First-principles data

DFT (PBEsol) gives RuCoIr6 in P4/mmm a volumetric mass density of 20.15 g/cm^3, an average nearest-neighbour interatomic distance of 2.667 Å, a lattice parameter a of 3.782 Å, a unit-cell parameter c of 7.565 Å and an average Co-site bond length (12 nearest neighbors) of 2.667 Å. HSE06+D3 predicts that triclinic C16H4F6P2O2 in P-1 has a volumetric mass density of 1.831 g/cm^3, an average nearest-neighbour interatomic distance of 1.304 Å, a lattice parameter a of 3.821 Å, a unit cell dimension b of 6.162 Å, a unit-cell parameter c of 15.80 Å and an average O-site bond length (2 nearest neighbors) of 1.353 Å. hybrid DFT (HSE06) predicts that Fr2ZrH6 in P-3m1 has a volumetric mass density of 4.640 g/cm^3, an average nearest-neighbour interatomic distance of 2.279 Å, a lattice parameter a of 6.630 Å, a unit-cell parameter c of 5.108 Å and an average Zr-site bond length (6 nearest neighbors) of 1.990 Å. DFT (PBEsol) predicts that tetragonal UCd in P4/mmm (remark: doubtful) has a volumetric mass density of 14.36 g/cm^3. DFT (r2SCAN) gives triclinic Mg5CdS2Se4 in P1 a volumetric mass density of 3.350 g/cm^3, an average nearest-neighbour interatomic distance of 2.497 Å, a lattice parameter a of 7.192 Å, a unit cell dimension b of 7.193 Å, a unit-cell parameter c of 7.198 Å and an average Mg-site bond length (4 nearest neighbors) of 2.533 Å. DFT (r2SCAN) gives Pt10CuNi in P2/m a volumetric mass density of 19.18 g/cm^3, an average nearest-neighbour interatomic distance of 2.658 Å, a lattice parameter a of 5.409 Å, a unit cell dimension b of 4.701 Å, a unit-cell parameter c of 7.186 Å and a lattice parameter β (conventional cell) of 100.9 °. DFT (r2SCAN) predicts that tetragonal Zr2Sn in I4/mmm has a volumetric mass density of 7.297 g/cm^3, an average nearest-neighbour interatomic distance of 2.939 Å, a lattice parameter a of 4.118 Å, a unit-cell parameter c of 16.16 Å and a closest interatomic contact involving tin of 2.953 Å. rev-vdW-DF2 predicts that GaBi5 in C2/c (at 6 GPa) has a volumetric mass density of 11.25 g/cm^3, an average nearest-neighbour interatomic distance of 3.079 Å and an average distance from the Bi site to its first coordination shell of 3.228 Å.